Calculated properties

In2Sb2Ga2Te9 (C2/m) by SOGGA -> calculated band gap 0.0 eV
SbVS4 (C2/m), sheet, 1 ML by HSE06+D3(BJ) -> largest spin moment on one atom 1.774 μB
Mo3VTe8 (P-6m2), neutral Te vacancy (site 3 of 4), 36-atom cell, from the pure elements by DFT (LDA) (remark: doubtful: it includes the strain energy of another functional's geometry) -> formation energy 2.2 eV
Mn3P (Cmcm), (001) face, 6.9 Å thick film by r2SCAN+rVV10 (remark: not the ground state) -> density of states within about 0.2 eV of the Fermi level 0.588 states/eV per atom, spin polarisation near the Fermi level -24.00 %, largest spin moment on one atom 4.060 μB
Ti2Al (Pnma), (001) face, 12.6 Å thick film by DFT (LDA) -> work function 3.5 eV
Mg2HgSe2Te (Cmc21) by DFT-PBEsol (remark: doubtful) -> electron effective mass 0.14 m_e
V2Sn3S10 (C2/m), sheet, 2-layer stack by DFT-r2SCAN -> electron affinity 6.3 eV
Au4Cu (I4/m) by DFT-PBEsol (remark: without LO-TO splitting) -> highest zone-center phonon 154 cm-1